Crystal & Symmetry & Case & Method & Remark & Defect formation enthalpy ΔH$_f$ [eV] \\
\hline
In3Ga4As7 & R3 & neutral In interstitial, 28-atom cell, from the pure elements & r2SCAN & doubtful & 3.1 \\